First-principles data

r2SCAN on r2SCAN+rVV10 geometries gives a Zr atom (bonded to 4 N, and to 2 O of the surface) of intact adsorbed Zr(NMe2)4 on hydroxylated (1̄11) surface of monoclinic HfO₂ with 2.3 terminal and 2.3 bridging OH groups per nm² (adsorbate coverage of 0.76 per nm²) (remark: at best metastable, as a reacted form is lower) a Q_Bader of Zr (ground state) of 2.46 e, a final-state partial charge on Zr from Bader analysis, including the charge of the core hole of 2.37 e and a Bader electrons gained by the adsorbate upon core-hole creation (overestimates the charge transfer) of 0.30.
r2SCAN on r2SCAN+rVV10 geometries gives a surface Zr atom (bonded to 6 O, and to Cl of the adsorbate; 1.7 Å below the adsorbate-free surface's top heavy atom) beside reacted HCl (split into Cl (on Zr) and H (on O)) on hydroxylated (1̄11) surface of monoclinic ZrO₂ with 4.5 bridging OH groups per nm² (adsorbate coverage of 0.75 per nm²) (remark: other products may be lower) a Q_Bader of Zr (ground state) of 2.63 e and a final-state partial charge on Zr from Bader analysis, including the charge of the core hole of 2.65 e.